First-principles data

DFT (PBEsol) run on rock-salt ScN, (110) plane strained biaxially by +3% finished: lowest q = 0 optical phonon frequency ν_opt (minus sign if imaginary) = 207.9 cm⁻¹
PET-MAD-S 1.6 (machine-learned potential) run on Hg4Zn2Se5Te (space group P3m1, trigonal), (10-10) plane strained biaxially by +2% finished: lowest q = 0 optical phonon frequency ν_opt (minus sign if imaginary) = 18.06 cm⁻¹
DFT (PBEsol) run on Al2BaS4 (space group I422, tetragonal) finished: lowest q = 0 optical phonon frequency ν_opt (minus sign if imaginary) = 44.80 cm⁻¹, direction-averaged optical dielectric constant = 4.634, n_avg (long-wavelength limit, mean over directions) = 2.153, Δn (ne − no) = 0.085
rev-vdW-DF2 run on B2 AlRh, (110) plane strained biaxially by -2% finished: lowest q = 0 optical phonon frequency ν_opt (minus sign if imaginary) = 262.5 cm⁻¹
DFT-LDA run on AlIn2NSb2 (space group I-4m2, tetragonal) finished: lowest q = 0 optical phonon frequency ν_opt (minus sign if imaginary) = 33.73 cm⁻¹
DFT (PBEsol) run on RbMg4P2Bi (space group R-3m, rhombohedral) finished: lowest q = 0 optical phonon frequency ν_opt (minus sign if imaginary) = 53.20 cm⁻¹
DFT (PBEsol) run on Sn2Al3CoSc3 (space group P-62m, hexagonal) finished: lowest q = 0 optical phonon frequency ν_opt (minus sign if imaginary) = 122.7 cm⁻¹, ab-plane electron-phonon resistivity at room temperature = 25.07 μΩ·cm, phonon-limited electrical resistivity ρc at room temperature = 30.49 μΩ·cm, total EPC strength λ = 0.194, electron mean free path at room temperature = 9.743 nm
MACE-MPA-0 (machine-learned potential) run on Sn6S2Se3Te (space group P2/m, monoclinic) finished: lowest q = 0 optical phonon frequency ν_opt (minus sign if imaginary) = -47.53 cm⁻¹